DFT results

In2PAs (R3m), +2.4% biaxial strain in the (11-20) plane, other dimensions held by MACE-MPA-0 (machine-learned potential) => energy relative to the unstrained cell 13.36 meV/atom, mean in-plane stress, positive in tension 3.003 GPa
ordered Ba0.5Sr0.5TiO3 (Fm-3m, cubic), uniaxial strain ∥ [001]: +0.8% by PET-OMat-S (machine-learned potential) => energy relative to the unstrained cell 0.582 meV/atom, uniaxial stress, positive in tension 1.826 GPa
ZnO (P42/mnm, tetragonal), +0.5% (001) biaxial strain by PBE => energy relative to the unstrained cell 0.208 meV/atom, mean in-plane stress, positive in tension 0.677 GPa
ordered Sr0.25Ca0.75Si2 (C222, orthorhombic), uniaxial strain ∥ [010]: -3.6% by PBEsol (remark: doubtful) => energy relative to the unstrained cell 12.33 meV/atom
NbHfO4 (P-4m2, tetragonal), uniaxial ε_[100] = -4.5%, ε⊥ = 0 by MACE-MPA-0 (machine-learned potential) => energy relative to the unstrained cell 27.03 meV/atom, uniaxial stress, positive in tension -17.78 GPa
Sn4Ge2SeTe5 (P3m1, trigonal), +1.5% (0001) biaxial strain by SevenNet-0 (machine-learned potential) => energy relative to the unstrained cell 1.864 meV/atom, mean in-plane stress, positive in tension 0.626 GPa
rock-salt LaAs, uniaxial strain ∥ [110]: +1.5% by PBE+D3(BJ) => energy relative to the unstrained cell 1.707 meV/atom, uniaxial stress, positive in tension 1.287 GPa
CoRu7 (Pmmm, orthorhombic), +2.4% (001) biaxial strain, out-of-plane dimension fixed by SevenNet-l3i5 (machine-learned potential) => energy relative to the unstrained cell 31.90 meV/atom, mean in-plane stress, positive in tension 14.38 GPa
ZrTaSi2 (R-3m, rhombohedral), -2% (0001) biaxial strain by WC (remark: doubtful: it includes the strain energy of another functional's geometry) => energy relative to the unstrained cell 6.108 meV/atom
ZnTe (F-43m), -1.5% biaxial strain in the (001) plane by Stillinger-Weber (force field) => energy relative to the unstrained cell 2.775 meV/atom, mean in-plane stress, positive in tension -1.061 GPa
Ga5AlP6 (Cm, monoclinic), +2% (100) biaxial strain by GFN1-xTB (tight binding) => energy relative to the unstrained cell 8.015 meV/atom, mean in-plane stress, positive in tension 2.795 GPa
ordered In0.5Ga0.5Se0.5Te0.5 (Fmmm, orthorhombic), uniaxial strain ∥ [100]: +3.6% by PBE => energy relative to the unstrained cell 6.549 meV/atom
Sr2TiSnO6 (I4/m), +2% uniaxial strain along [001] by PBE => energy relative to the unstrained cell 3.265 meV/atom, uniaxial stress, positive in tension 4.077 GPa
MoSnS2Se2 (P-6m2, hexagonal), +1% (0001) biaxial strain by rev-vdW-DF2 => energy relative to the unstrained cell 2.454 meV/atom, mean in-plane stress, positive in tension 1.915 GPa
NiPtCoCu (Pmmm, orthorhombic), +1.5% (100) biaxial strain by PBE (remark: doubtful: it includes the strain energy of another functional's geometry) => energy relative to the unstrained cell -12.13 meV/atom
NiFe2Mn (P4/mmm, tetragonal), uniaxial strain ∥ [001]: +1% by CHGNet 0.3.0 (machine-learned potential) => energy relative to the unstrained cell 0.212 meV/atom, uniaxial stress, positive in tension 0.815 GPa
VPtTe4 (P2/m), -1.2% biaxial strain in the (001) plane by MACE-MPA-0 (machine-learned potential) => energy relative to the unstrained cell 1.293 meV/atom, mean in-plane stress, positive in tension -0.652 GPa
TiMoCSi (R3m), +2.4% shear strain between [11-20] and [1-100] by PET-OMat-S (machine-learned potential) => energy relative to the unstrained cell 1.387 meV/atom, shear stress 1.401 GPa
h-BN (P63/mmc), -3% uniaxial strain along [1-100] by GFN1-xTB (tight binding) => energy relative to the unstrained cell 20.76 meV/atom, uniaxial stress, positive in tension -24.24 GPa
Al2FeF9 (P-3m1, trigonal), +2% (0001) biaxial strain by PET-OMat-S (machine-learned potential) => energy relative to the unstrained cell 5.002 meV/atom, mean in-plane stress, positive in tension 3.071 GPa
CrK3F7 (P4/mbm, tetragonal), uniaxial strain ∥ [100]: -1.5% by SevenNet-l3i5 (machine-learned potential) => energy relative to the unstrained cell -0.105 meV/atom, uniaxial stress, positive in tension -0.565 GPa
Ba4InNbO8 (C2/m), +1% biaxial strain in the (100) plane by r²SCAN => energy relative to the unstrained cell 1.736 meV/atom, mean in-plane stress, positive in tension 1.877 GPa
ordered WGe0.5Si1.5 (Amm2, orthorhombic), -1.5% (001) biaxial strain by MACE-MPA-0 (machine-learned potential) => energy relative to the unstrained cell 12.15 meV/atom, mean in-plane stress, positive in tension -9.578 GPa
Cd3Zn3Se2Te4 (P3m1), +1% uniaxial strain along [1-100] by SevenNet-0 (machine-learned potential) => energy relative to the unstrained cell 0.348 meV/atom, uniaxial stress, positive in tension 0.366 GPa